Relaxed structures from a DFT study of these cases:
- C on O's site with added H near the interface of amorphous HfO2 on amorphous InGa3Zn2O8
- C on O's site near the interface of amorphous HfO2 on amorphous InGa3Zn2O8

They can include metastable forms and reference structures, such as a clean host or a free molecule. Learned potentials proposed many of the starting structures, and made any amorphous part.

A periodic cell (CGa30HHf40In10O159Zn20, charge +5), relaxed in r2SCAN:
261
Lattice="11 0 0 0 11 0 0 0 25.96" pbc="T T T"
Ga 0.907 4.849 0.23
O 0.63 1.294 0.389
Ga 1.862 9.322 0.568
O 4.556 5.721 0.697
O 0.69 7.922 0.73
O 4.344 10.976 0.669
O 10.28 5.81 0.935
O 3.523 8.451 0.921
Zn 4.792 1.891 0.998
In 9.748 2.425 1.113
O 7.683 9.939 1.342
Zn 7.287 0.842 1.737
O 1.86 5.497 1.725
O 7.245 5.875 1.665
Zn 7.136 7.957 1.81
In 9.788 9.843 1.86
O 1.029 10.32 1.928
Ga 1.42 1.281 2.129
O 6.239 2.621 2.143
Zn 5.767 4.58 2.054
Ga 4.55 9.768 2.118
O 3.177 2.009 2.173
Ga 0.52 6.781 2.28
O 9.143 7.804 2.315
O 0.618 3.027 2.381
O 9.339 0.855 2.493
Ga 8.926 5.563 2.526
In 3.485 6.77 2.47
O 8.906 3.694 2.575
Zn 2.68 3.826 2.705
O 5.282 8.059 2.857
O 5.799 0.053 3.018
O 1.71 7.861 3.183
O 4.298 4.901 3.363
O 3.362 10.156 3.474
Zn 7.553 2.842 3.635
O 10.601 5.783 3.562
Zn 4.075 1.002 3.697
Ga 1.516 9.677 3.727
Ga 0.223 4.069 3.884
O 10.337 9.66 4.046
O 1.2 0.754 4.053
O 8.154 6.068 4.253
In 10.114 0.815 4.506
In 9.111 7.936 4.466
Ga 6.786 10.63 4.487
O 1.951 4.274 4.587
Ga 5.525 7.841 4.699
O 7.151 8.865 4.706
O 8.053 0.967 4.948
O 3.528 6.902 4.85
O 10.307 2.952 5.032
Ga 3.536 5.047 5.143
O 6.674 3.52 5.163
O 3.724 1.97 5.263
Ga 7.248 5.184 5.542
O 1.674 9.399 5.608
O 5.905 6.404 5.756
O 5.93 0.218 6.016
In 1.941 1.256 6
Ga 2.819 8.087 6.034
Zn 5.116 2.857 6.162
O 9.782 7.908 6.441
O 4.623 8.692 6.35
O 10.866 0.374 6.599
Zn 0.008 9.377 6.604
Ga 7.497 1.114 6.758
Ga 10.504 3.373 6.79
O 4.106 4.504 6.855
Ga 4.792 10.372 7.133
O 10.569 5.136 7.242
O 1.136 2.692 7.336
O 7.988 5.187 7.266
O 3.113 0.077 7.424
Zn 5.668 7.267 7.42
O 6.32 2.273 7.625
O 9.137 2.318 7.575
Ga 9.175 6.597 7.556
O 2.13 7.463 7.645
O 8.349 10.791 7.828
Zn 1.072 5.908 7.916
Ga 9.968 0.662 8.251
O 7.423 7.624 8.258
In 7.734 3.573 8.627
Ga 4.342 4.685 8.712
O 0.418 9.823 8.667
O 5.793 10.294 8.687
Ga 7.497 9.409 8.822
Ga 2.201 10.394 8.858
Zn 1.926 2.71 8.996
O 4.618 6.709 9
O 10.24 6.907 9.147
Zn 5.533 1.466 9.246
O 3.888 2.953 9.349
O 2.444 5.496 9.436
Ga 2.877 7.443 9.379
O 6.101 4.653 9.529
O 3.397 9.213 9.634
O 1.938 0.847 9.923
Ga 10.713 8.651 9.931
O 9.955 1.118 10.119
O 7.193 2.08 10.139
In 6.471 6.618 10.134
O 8.951 9.319 10.08
O 8.969 4.095 10.375
Ga 9.571 5.84 10.533
O 6.442 8.724 10.607
O 1.343 7.718 10.656
Ga 4.884 9.791 10.683
O 4.915 0.607 10.869
O 1.443 3.249 10.85
Ga 8.314 0.966 11.057
Ga 1.745 5.08 11.08
Zn 0.567 0.418 11.17
In 3.353 1.904 11.218
O 8.256 6.845 11.21
Zn 7.227 3.571 11.527
O 10.969 5.302 11.577
Ga 8.041 8.768 11.676
In 10.386 3.081 11.848
O -0.001 9.658 11.792
H 4.511 4.197 11.999
O 8.068 10.623 12.299
O 5.858 6.013 12.353
Ga 1.043 8.251 12.434
O 4.492 9.106 12.383
O 4.063 3.489 12.48
O 8.098 2.107 12.59
C 6.544 5 12.732
O 2.633 0.726 12.759
O 10.909 1.304 12.837
O 2.239 5.799 12.757
O 10.634 7.416 13.295
Zn 5.759 7.965 13.266
Zn 10.004 10.528 13.34
O 7.631 8.272 13.406
O 9.588 4.187 13.543
O 1.159 3.492 13.569
Zn 3.461 10.137 13.576
Hf 0.131 5.505 13.684
Ga 2.845 4.19 13.768
O 2.126 8.561 13.893
O 6.784 4.857 14.006
Hf 7.393 0.925 14.152
Hf 1.54 1.458 14.258
Zn 8.928 7.608 14.564
O 4.069 5.27 14.681
O 5.756 2.056 14.929
Hf 3.114 7.09 14.86
O 0.38 10.828 14.947
O 8.822 10.779 14.928
O 4.941 7.901 15.029
O 6.051 10.535 15.121
O 3.11 2.76 15.166
Hf 8.647 4.243 15.339
O 1.441 5.79 15.282
O 9.775 5.983 15.27
O 8.492 2.245 15.358
O 2.928 10.932 15.36
Hf 5.273 3.913 15.501
O 0.652 2.161 16.036
Hf 9.957 1.029 16.188
Hf 4.7 0.648 16.276
O 7.879 7.738 16.31
Hf 6.194 8.905 16.379
Hf 1.256 9.569 16.364
O 6.948 4.68 16.49
O 2.621 7.937 16.584
O 10.822 7.984 16.681
O 9.95 4.222 16.945
Hf 0.155 5.951 16.885
Hf 2.228 2.958 17.151
O 4.398 3.821 17.237
O 4.761 9.919 17.436
O 10.398 10.41 17.378
O 6.061 1.308 17.664
O 5.429 7.448 17.733
O 3.52 1.552 17.814
Hf 9.135 8.627 17.797
O 1.662 4.747 17.854
O 7.5 9.841 17.905
O 9.519 1.719 18.027
Hf 6.78 6.044 18.01
O 2.115 10.136 17.983
Hf 3.526 8.267 18.471
O 1.172 2.035 18.664
O 8.347 6.964 18.803
Hf 5.297 2.863 18.894
Hf 10.382 3.467 18.91
O 10.742 5.875 18.876
O 1.622 7.752 19.16
O 5.971 4.867 19.289
Hf 6.597 0.159 19.392
Hf 10.147 0.263 19.368
Hf 2.748 0.534 19.451
O 3.691 6.412 19.498
O 10.099 9.004 19.511
O 8.799 4.362 19.787
O 7.005 2.218 19.862
Hf 1.705 5.783 19.858
O 4.745 1.026 20.015
O 3.518 9.568 20.06
O 0.902 10.881 20.303
O 8.411 10.944 20.304
O 4.171 3.463 20.433
O 0.677 4.032 20.429
O 10.011 2.031 20.502
Hf 9.469 6.229 20.49
Hf 0.873 8.86 20.712
O 6.255 9.772 20.936
Hf 4.639 5.355 21.141
O 2.469 1.673 21.191
O 0.307 6.843 21.275
Hf 7.789 3.331 21.397
O 8.287 7.591 21.413
Hf 0.651 2.305 21.62
O 2.605 5.66 21.68
O 6.584 4.914 21.829
O 5.318 7.19 21.917
Hf 4.474 9.105 21.901
Hf 8.186 9.576 21.889
O 10.338 9.529 22.013
Hf 4.287 2.082 22.108
O 2.354 8.463 22.11
O 9.039 5.19 22.204
O 4.307 0.012 22.542
O 6.308 2.225 22.51
O 4.235 4.051 22.893
Hf 7.191 6.614 22.892
O 8.768 2.713 23.067
Hf 1.687 6.776 23.123
O 0.539 3.48 23.196
O 0.496 0.936 23.263
O 7.198 8.652 23.468
O 8.719 10.694 23.556
Hf 10.736 10.175 23.865
Hf 9.679 4.353 23.975
O 0.362 8.207 23.964
O 4.338 8.93 24.022
O 3.233 1.74 24.054
O 5.857 5.954 24.428
O 3.167 6.379 24.382
Hf 7.158 2.159 24.452
O 0.362 5.778 24.501
O 8.646 6.375 24.485
Hf 3.961 10.865 24.588
O 6.109 0.283 24.678
Hf 1.317 2.189 24.718
Hf 4.18 4.473 24.832
O 1.949 10.281 24.967
O 8.075 3.871 25.168
Hf 7.52 9.936 25.183
O 5.45 2.987 25.395
Hf 10.232 7.336 25.403
Hf 4.693 7.458 25.378
O 2.374 3.833 25.516
O 10.727 3.479 25.568
O 9.643 9.364 25.57
Zn 7.273 5.503 25.769
O 8.244 1.207 25.912
O 6.403 8.296 25.937

A periodic cell (CGa30HHf40In10O159Zn20, charge +5), relaxed in r2SCAN:
261
Lattice="11 0 0 0 11 0 0 0 25.96" pbc="T T T"
Ga 0.902 4.843 0.21
O 0.625 1.27 0.379
Ga 1.86 9.31 0.562
O 4.558 5.713 0.691
O 0.673 7.921 0.736
O 4.351 10.963 0.665
O 10.276 5.807 0.926
O 3.523 8.442 0.911
Zn 4.797 1.878 0.99
In 9.749 2.406 1.109
O 7.684 9.926 1.343
Zn 7.292 0.828 1.745
O 1.858 5.481 1.704
O 7.238 5.858 1.676
Zn 7.123 7.947 1.811
In 9.785 9.814 1.869
O 1.03 10.299 1.933
Zn 5.761 4.563 2.049
Ga 1.42 1.254 2.12
Ga 4.549 9.758 2.116
O 3.175 1.992 2.161
O 6.237 2.608 2.154
Ga 0.527 6.764 2.272
O 9.111 7.78 2.337
O 0.612 2.997 2.369
In 3.492 6.753 2.446
O 9.345 0.833 2.493
Ga 8.922 5.563 2.532
O 8.919 3.687 2.577
Zn 2.662 3.809 2.674
O 5.275 8.046 2.858
O 5.804 0.04 3.02
O 1.728 7.838 3.171
O 4.283 4.888 3.347
O 3.37 10.153 3.478
Zn 7.558 2.85 3.639
O 10.604 5.773 3.55
Zn 4.095 1.007 3.684
Ga 1.536 9.649 3.728
Ga 0.194 4.045 3.857
O 1.204 0.729 4.047
O 10.329 9.629 4.061
O 8.178 6.02 4.298
In 10.118 0.797 4.504
In 9.084 7.915 4.486
Ga 6.779 10.615 4.498
O 1.927 4.246 4.552
Ga 5.498 7.822 4.706
O 7.128 8.848 4.721
O 8.057 0.944 4.949
O 3.535 6.888 4.864
O 10.287 2.944 5.024
Ga 3.497 5.025 5.109
O 6.693 3.499 5.188
O 3.753 1.976 5.255
Ga 7.247 5.163 5.587
O 1.669 9.344 5.607
O 5.924 6.404 5.77
O 5.933 0.213 6.034
In 1.967 1.239 5.969
Ga 2.809 8.04 6.074
Zn 5.134 2.844 6.193
O 4.613 8.673 6.378
O 9.745 7.884 6.47
O 10.881 0.351 6.572
Zn 10.988 9.352 6.567
Ga 7.518 1.097 6.758
Ga 10.537 3.359 6.776
O 4.094 4.51 6.81
Ga 4.793 10.358 7.146
O 1.181 2.696 7.274
O 10.516 5.103 7.311
O 3.108 0.058 7.403
O 7.903 5.187 7.37
Zn 5.658 7.255 7.428
O 9.189 2.278 7.574
Ga 9.143 6.583 7.604
O 6.377 2.278 7.651
O 2.124 7.419 7.686
O 8.364 10.764 7.819
Zn 0.953 5.95 8.093
Ga 10.005 0.592 8.245
O 7.399 7.62 8.303
Ga 4.096 4.717 8.647
In 7.849 3.513 8.666
O 0.399 9.852 8.655
O 5.811 10.328 8.699
Ga 7.499 9.417 8.841
Ga 2.209 10.364 8.844
Zn 1.862 2.603 8.977
O 4.622 6.662 9.009
Zn 5.572 1.452 9.243
O 10.272 6.924 9.166
O 3.862 2.947 9.261
Ga 2.87 7.437 9.424
O 6.02 4.606 9.542
O 2.431 5.485 9.51
O 3.456 9.201 9.572
O 1.991 0.793 9.939
Ga 10.73 8.699 9.967
O 9.96 1.075 10.104
O 8.95 9.325 10.097
O 7.205 2.137 10.203
In 6.465 6.66 10.166
H 5.692 4.094 10.299
O 9.005 4.13 10.415
Ga 9.679 5.858 10.602
O 1.367 7.827 10.634
O 6.435 8.75 10.631
O 1.285 3.161 10.743
Ga 4.871 9.827 10.691
O 4.919 0.65 10.874
Ga 8.345 0.961 11.059
Zn 0.593 0.428 11.175
In 3.366 1.983 11.211
Ga 1.993 4.861 11.235
O 8.287 6.844 11.181
O 0.118 5.31 11.589
Zn 7.443 3.6 11.695
Ga 8.049 8.775 11.694
O 0.02 9.658 11.817
In 10.456 3.099 11.882
O 3.562 3.93 12.008
O 5.893 6.033 12.318
O 8.037 10.632 12.303
O 4.434 9.103 12.363
Ga 1.075 8.199 12.456
O 8.213 2.086 12.611
C 6.551 5.023 12.731
O 2.698 0.794 12.766
O 10.957 1.3 12.852
O 2.167 6.074 12.894
O 10.584 7.445 13.285
Zn 5.73 7.987 13.252
O 7.605 8.262 13.404
Zn 10.064 10.515 13.359
O 1.168 3.558 13.549
O 9.573 4.236 13.515
Zn 3.438 10.154 13.573
Ga 2.899 4.19 13.719
Hf 0.151 5.55 13.698
O 6.76 4.885 14.011
O 2.06 8.647 13.976
Hf 7.427 0.902 14.151
Hf 1.572 1.479 14.257
O 4.099 5.266 14.635
Zn 8.918 7.613 14.56
Hf 3.071 7.065 14.798
O 5.778 2.078 14.89
O 8.86 10.772 14.922
O 4.906 7.905 15.003
O 0.409 10.861 14.965
O 3.148 2.799 15.122
O 6.077 10.539 15.11
O 8.518 2.245 15.35
Hf 8.662 4.248 15.341
O 1.433 5.783 15.341
O 9.771 5.993 15.284
O 2.95 10.983 15.347
Hf 5.284 3.923 15.507
O 0.674 2.206 16.017
Hf 9.99 1.043 16.186
Hf 4.722 0.649 16.263
O 7.869 7.74 16.302
Hf 1.269 9.544 16.33
Hf 6.173 8.884 16.351
O 6.963 4.681 16.491
O 2.619 7.922 16.565
O 10.813 7.994 16.677
O 9.95 4.224 16.95
Hf 0.142 5.963 16.901
Hf 2.243 2.98 17.141
O 4.395 3.841 17.238
O 4.762 9.923 17.412
O 10.387 10.415 17.373
O 6.076 1.322 17.65
O 5.423 7.443 17.719
O 3.534 1.561 17.789
Hf 9.124 8.639 17.787
O 1.653 4.74 17.881
O 7.484 9.839 17.897
O 9.541 1.729 18.024
Hf 6.782 6.047 18.006
O 2.121 10.125 17.953
Hf 3.513 8.258 18.445
O 1.198 2.041 18.647
O 8.353 6.96 18.792
Hf 5.299 2.862 18.888
Hf 10.399 3.471 18.913
O 10.741 5.862 18.894
O 1.613 7.743 19.151
O 5.976 4.867 19.286
Hf 6.596 0.155 19.38
Hf 10.143 0.259 19.36
Hf 2.748 0.531 19.42
O 3.688 6.41 19.495
O 10.09 8.999 19.506
O 8.808 4.355 19.796
O 7.004 2.216 19.86
Hf 1.706 5.777 19.861
O 4.744 1.02 19.995
O 3.517 9.562 20.04
O 0.903 10.873 20.278
O 8.406 10.943 20.298
O 4.173 3.458 20.429
O 0.692 4.021 20.439
O 10.024 2.023 20.496
Hf 9.465 6.228 20.491
Hf 0.868 8.857 20.7
O 6.254 9.769 20.928
Hf 4.639 5.353 21.135
O 2.474 1.655 21.177
O 0.305 6.841 21.279
Hf 7.785 3.328 21.392
O 8.278 7.591 21.407
Hf 0.66 2.293 21.616
O 2.61 5.657 21.683
O 6.581 4.909 21.827
O 5.318 7.187 21.913
Hf 4.469 9.101 21.881
Hf 8.182 9.574 21.884
O 10.336 9.528 22.007
Hf 4.285 2.073 22.099
O 2.351 8.463 22.099
O 9.032 5.195 22.21
O 4.309 0.003 22.534
O 6.306 2.216 22.507
O 4.233 4.041 22.889
Hf 7.192 6.609 22.89
O 8.766 2.706 23.06
Hf 1.687 6.777 23.116
O 0.537 3.464 23.196
O 0.503 0.922 23.258
O 7.202 8.646 23.468
O 8.718 10.691 23.556
Hf 10.732 10.169 23.861
O 3.233 1.729 24.048
Hf 9.676 4.341 23.97
O 0.363 8.204 23.962
O 4.338 8.921 24.01
Hf 7.156 2.151 24.448
O 5.856 5.946 24.425
O 3.162 6.37 24.381
O 0.359 5.771 24.489
O 8.638 6.37 24.489
Hf 3.964 10.854 24.58
O 6.109 0.275 24.674
Hf 1.318 2.176 24.715
Hf 4.178 4.464 24.824
O 1.955 10.27 24.965
O 8.071 3.863 25.162
Hf 7.52 9.927 25.183
O 5.45 2.98 25.395
Hf 10.228 7.327 25.394
Hf 4.693 7.452 25.364
O 2.373 3.821 25.509
O 10.725 3.467 25.566
O 9.638 9.352 25.569
Zn 7.271 5.495 25.773
O 8.239 1.201 25.915
O 6.401 8.287 25.936

A periodic cell (CGa30HHf40In10O159Zn20, charge +4, net moment 1 μB), relaxed in r2SCAN:
261
Lattice="11 0 0 0 11 0 0 0 25.96" pbc="T T T"
Ga 0.903 4.909 0.207
O 0.64 1.392 0.489
Ga 1.863 9.351 0.572
O 4.565 5.726 0.691
O 0.697 7.944 0.706
O 4.414 10.957 0.65
O 10.275 5.832 0.932
O 3.519 8.465 0.908
Zn 4.849 1.87 0.973
In 9.723 2.437 1.098
O 7.705 9.942 1.345
O 1.857 5.578 1.692
O 7.279 5.879 1.663
Zn 7.313 0.842 1.767
Zn 7.171 7.957 1.804
In 9.811 9.869 1.886
O 1.026 10.335 1.93
Zn 5.79 4.59 2.032
O 3.235 1.987 2.13
O 6.249 2.633 2.138
Ga 4.592 9.781 2.12
Ga 1.455 1.313 2.2
Ga 0.464 6.83 2.278
O 9.215 7.829 2.31
Zn 2.735 3.861 2.414
O 9.366 0.88 2.497
In 3.463 6.836 2.453
O 0.834 3.14 2.552
O 8.884 3.652 2.571
Ga 8.946 5.506 2.553
O 5.332 8.08 2.813
O 5.827 0.066 3.036
O 1.667 7.888 3.189
O 4.229 4.859 3.285
O 3.376 10.183 3.445
O 10.612 5.772 3.568
Zn 4.115 1.033 3.703
Zn 7.522 2.829 3.675
Ga 1.533 9.698 3.733
O 1.214 0.739 4.059
Ga 0.415 4.168 4.052
O 10.322 9.693 4.086
O 8.141 6.08 4.235
In 10.118 0.859 4.527
In 9.112 7.942 4.465
Ga 6.784 10.619 4.524
O 3.629 7.004 4.713
Ga 5.52 7.829 4.687
O 7.146 8.845 4.729
O 8.031 1.003 4.941
O 1.925 4.707 5.044
O 10.386 2.991 5.056
Ga 3.774 5.137 5.097
O 3.697 2.018 5.245
O 6.601 3.574 5.16
Ga 7.305 5.192 5.574
O 1.722 9.407 5.62
O 5.822 6.289 5.709
In 1.987 1.142 6.032
Ga 2.82 8.035 6.027
O 5.917 0.19 6.05
Zn 5.062 2.869 6.23
O 4.624 8.666 6.346
O 9.873 7.832 6.39
Zn 0.011 9.369 6.55
O 10.878 0.377 6.582
Ga 7.492 1.108 6.771
Ga 10.539 3.263 6.855
O 3.941 4.546 6.935
Zn 1.794 5.142 7.01
O 8.212 5.167 7.208
Ga 4.797 10.313 7.182
O 1.26 2.685 7.299
O 10.89 4.989 7.359
Ga 9.649 6.368 7.438
Zn 5.576 7.2 7.397
O 3.121 0.024 7.473
O 2.171 7.11 7.481
O 6.329 2.287 7.617
O 9.151 2.256 7.608
O 8.353 10.727 7.757
Ga 9.974 0.551 8.273
O 7.235 7.634 8.299
In 7.759 3.582 8.612
O 0.345 9.824 8.643
O 5.79 10.297 8.745
Ga 7.471 9.386 8.755
Ga 4.303 4.643 8.873
Ga 2.181 10.293 8.891
Zn 1.88 2.561 9.043
O 4.587 6.64 8.973
O 10.097 6.957 9.157
Zn 5.49 1.425 9.256
O 3.897 2.824 9.304
Ga 2.732 7.239 9.295
O 3.373 9.04 9.534
O 6.146 4.628 9.552
O 2.581 5.354 9.63
Ga 10.642 8.648 9.93
O 1.976 0.717 9.991
O 9.904 1.042 10.132
O 7.146 2.079 10.124
In 6.437 6.63 10.074
O 8.853 9.325 10.101
O 8.995 4.082 10.365
Ga 9.794 5.737 10.461
O 1.246 7.787 10.612
Ga 4.769 9.703 10.691
O 1.246 3.068 10.811
O 6.341 8.631 10.764
O 4.889 0.524 10.917
Ga 8.271 0.991 11.058
Zn 0.534 0.441 11.195
O 8.38 6.75 11.221
In 3.383 1.901 11.259
Ga 1.999 4.762 11.26
Zn 7.098 3.564 11.462
O 0.131 5.261 11.607
Ga 7.947 8.936 11.697
O 10.938 9.676 11.848
In 10.324 3.084 11.869
O 3.542 3.83 12.091
H 8.209 6.578 12.161
O 7.922 10.694 12.341
O 5.909 6.016 12.351
Ga 1.012 8.221 12.425
O 4.322 9.023 12.394
O 8.1 2.155 12.579
C 6.482 4.95 12.733
O 2.658 0.769 12.836
O 10.892 1.325 12.892
O 2.172 6.015 12.952
Zn 5.706 7.95 13.21
O 10.566 7.424 13.299
O 7.639 8.122 13.314
Zn 10.052 10.526 13.398
O 9.556 4.259 13.53
O 1.142 3.55 13.644
Zn 3.383 10.125 13.593
Hf 0.155 5.535 13.709
Ga 2.88 4.179 13.766
O 6.738 4.801 14.015
O 1.984 8.633 13.985
Hf 7.388 0.964 14.138
Hf 1.512 1.508 14.267
Zn 8.983 7.706 14.588
O 4.079 5.261 14.687
Hf 3.049 7.071 14.78
O 5.737 2.081 14.908
O 8.814 10.799 14.917
O 4.903 7.902 14.994
O 0.368 10.877 14.995
O 6.042 10.556 15.11
O 3.133 2.765 15.185
Hf 8.633 4.28 15.326
O 9.752 6.01 15.3
O 8.493 2.274 15.355
O 1.419 5.811 15.383
O 2.91 10.936 15.402
Hf 5.27 3.929 15.534
O 0.646 2.196 16.07
Hf 9.946 1.059 16.199
Hf 4.679 0.663 16.255
O 7.88 7.825 16.263
Hf 6.144 8.902 16.335
Hf 1.281 9.568 16.328
O 6.939 4.713 16.508
O 2.624 7.949 16.563
O 10.795 8.021 16.677
Hf 0.109 5.983 16.904
O 9.92 4.244 16.964
Hf 2.222 2.971 17.164
O 4.375 3.85 17.271
O 4.739 9.93 17.419
O 10.345 10.442 17.396
O 6.041 1.331 17.657
O 5.418 7.455 17.723
O 3.509 1.559 17.819
Hf 9.107 8.677 17.785
O 1.607 4.719 17.911
O 7.453 9.856 17.913
O 9.519 1.758 18.043
Hf 6.761 6.053 18.029
O 2.089 10.129 17.99
Hf 3.508 8.276 18.439
O 1.169 2.03 18.69
O 8.349 6.976 18.77
Hf 5.277 2.868 18.899
Hf 10.4 3.493 18.911
O 10.738 5.887 18.908
O 1.612 7.749 19.157
O 5.964 4.877 19.313
Hf 6.583 0.169 19.377
Hf 10.143 0.291 19.372
Hf 2.73 0.537 19.447
O 3.683 6.417 19.495
O 10.088 9.008 19.511
O 8.802 4.381 19.796
O 6.995 2.234 19.857
Hf 1.701 5.787 19.865
O 4.731 1.039 20.018
O 3.513 9.573 20.049
O 0.89 10.89 20.319
O 8.398 10.96 20.293
O 4.151 3.476 20.44
O 10.005 2.051 20.519
O 0.676 4.043 20.467
Hf 9.459 6.253 20.486
Hf 0.856 8.865 20.69
O 6.242 9.789 20.934
Hf 4.636 5.37 21.139
O 2.458 1.673 21.208
O 0.299 6.86 21.29
Hf 7.79 3.344 21.382
O 8.256 7.609 21.392
Hf 0.647 2.321 21.638
O 2.608 5.679 21.689
O 6.584 4.926 21.833
O 5.312 7.206 21.92
Hf 4.459 9.118 21.887
Hf 8.166 9.592 21.877
O 10.314 9.537 22.005
Hf 4.281 2.095 22.103
O 2.346 8.487 22.103
O 9.037 5.222 22.213
O 4.297 0.023 22.541
O 6.308 2.237 22.501
O 4.234 4.064 22.892
Hf 7.195 6.625 22.89
O 8.776 2.733 23.054
Hf 1.692 6.806 23.118
O 0.558 3.488 23.231
O 0.478 0.96 23.303
O 7.206 8.662 23.469
O 8.7 10.725 23.541
Hf 10.707 10.191 23.845
Hf 9.686 4.368 23.97
O 0.368 8.238 23.963
O 4.325 8.941 24.021
O 3.237 1.766 24.068
Hf 7.168 2.164 24.433
O 5.863 5.961 24.427
O 3.169 6.387 24.382
O 0.359 5.806 24.49
O 8.647 6.388 24.486
O 6.117 0.3 24.649
Hf 3.969 10.879 24.585
Hf 1.328 2.196 24.757
Hf 4.189 4.484 24.827
O 1.95 10.354 24.996
O 8.094 3.871 25.17
Hf 7.521 9.952 25.186
O 5.471 3.002 25.378
Hf 10.228 7.368 25.399
Hf 4.699 7.471 25.375
O 9.634 9.386 25.547
O 10.733 3.511 25.588
O 2.386 3.851 25.563
Zn 7.289 5.51 25.766
O 8.243 1.207 25.908
O 6.412 8.307 25.929
